First-principles data

[r²SCAN] SnGa4In3Ba2 (space group C222, orthorhombic), substitutional Li on the Ga site (Li_{Ga}) (site 2 of 3), substitution level 1/12: ΔE_sub = -0.17 eV
[PET-OMat-S (machine-learned potential)] AgPt5Si (space group P4/mmm, tetragonal), substitutional Al on the Si site (Al_{Si}), substitution level 1/4: ΔE_sub = 0.28 eV
[r²SCAN] CoCrGe (space group P63/mmc, hexagonal), substitutional As on the Ge site (As_{Ge}), substitution level 1/12 (remark: doubtful): ΔE_sub = -0.07 eV
[PET-MAD-S 1.6 (machine-learned potential)] Ta3Ti2VC6 (space group P-1), Mo substituting for Ta (site 2 of 2), 1 in 6: ΔE_sub = 1.44 eV
[SevenNet-0 (machine-learned potential)] Ti2TaNbC4 (space group Pmmm), N substituting for C (next to 2 Ta and 4 Ti), 1 in 16: ΔE_sub = -1.50 eV
[GGA-PBEsol] CuAu-ordered InCuS2, substitutional Ta on the In site (Ta_{In}), substitution level 1/8: ΔE_sub = 0.95 eV
[HSE] AlLuB2O6 (space group R-3, rhombohedral), substitutional Cd on the Al site (Cd_{Al}), substitution level 1/4: ΔE_sub = 8.24 eV
[HSE] In6Se3S5 (space group R3m), Al substituting for In (next to 4 S), 1 in 12: ΔE_sub = -1.15 eV
[GGA-PBEsol] VCrIr6 (space group P-6m2), Co substituting for Ir (site 2 of 2), 1 in 18: ΔE_sub = 0.37 eV
[HSE] Ga4Al3Sb7 (space group R3), Zn substituting for Ga (site 2 of 2), 1 in 8 (remark: doubtful: it includes the strain energy of another functional's geometry): ΔE_sub = 0.77 eV
[r²SCAN] KNbO3 (space group Fd-3m), Rb substituting for K, 1 in 8: ΔE_sub = 0.15 eV
[GGA-PBEsol] wurtzite-stannite Cu2MgSiS4, substitutional Hf on the Mg site (Hf_{Mg}), substitution level 1/4: ΔE_sub = 2.19 eV
[HSE] RbCuC2 (space group P42/mmc), Ge substituting for C, 1 in 16 (remark: doubtful: it includes the strain energy of another functional's geometry): ΔE_sub = 2.50 eV
[PET-OMat-S+D3(BJ) (machine-learned potential)] ScGa2AlN4 (space group Pm), Hf substituting for Sc, 1 in 4: ΔE_sub = 0.26 eV
[HSE] Ca2MgRh4As3 (space group P-4m2), Si substituting for As (4-fold site), 1 in 12: ΔE_sub = -0.34 eV
[HSE] B4PAs2Sb (space group Pmm2, orthorhombic), substitutional S on the P site (S_{P}), substitution level 1/8: ΔE_sub = 2.29 eV